Crystal & Space group & System & Functional & Remark & V–O stretching force constant for the 4 nearest O neighbors [eV/Å²] & Bond-stretching force constant k between V and its 5th through 6th closest O atoms [eV/Å²] \\
\hline
rutile SnO2 & P42/mnm & V on Sn's site, charge +1 & hybrid DFT (HSE06) & rough, as an atom is too loosely held to be harmonic & 2.2 & -0.3 \\